First-principles data

Task: estimate the DFT (r2SCAN) result for BaZn4 (I4/mmm).
Answer: colour CIELAB (L*) 85, colour CIELAB (a*) -4, colour CIELAB (b*) 5 and colour CIELAB (C*) 6

Q: What does DFT (r2SCAN) give for Mg3Pt3CuZn2 (P-62m, #189)?
A: The shear modulus is 54.5 GPa, the Young's modulus is 144 GPa, the Poisson ratio is 0.32, the density is 10.6 g/cm³, the hydrostatic bulk modulus is 136 GPa and the universal anisotropy index is 0.50.

Q: What does DFT (r2SCAN) give for NpPuO5 (C2/c, #15)?
A: The net moment is 0.7 μB/atom.

Q: What does DFT (r2SCAN) give for Sr3WO6 (C2/m, #12)?
A: The r2SCAN gap without the coupling is 3.39 eV.

Task: estimate the DFT (r2SCAN) result for MgRhIrGa (F-43m).
Answer: unscreened plasma energy of free electrons 6.53 eV, lowest plasmon 19.59 eV, plasmonic quality −ε1/ε2 at 633 nm 0.08, sunlight absorbed by an opaque piece 40 %, daylight through a 10 nm film 29 % and mean interband ε2 from 800 to 2500 nm 13

Task: estimate the DFT (r2SCAN) result for PuCuAsO (P4/nmm, #129).
Answer: energy of formation -1.8 eV/atom

Q: What does DFT (r2SCAN) give for K2S2O7 (C2/c, #15)?
A: The mean Bader charge (K) is 0.91 e, the mean Bader charge (S) is 3.98 e and the mean Bader charge (O) is -1.40 e.

Q: What does r²SCAN+U+rVV10 give for CsHoMnCl6 (P312, #149)?
A: The mean Bader charge (Cs) is 0.90 e, the mean Bader charge (Ho) is 2.13 e, the mean Bader charge (Mn) is 1.46 e and the mean Bader charge (Cl) is -0.75 e.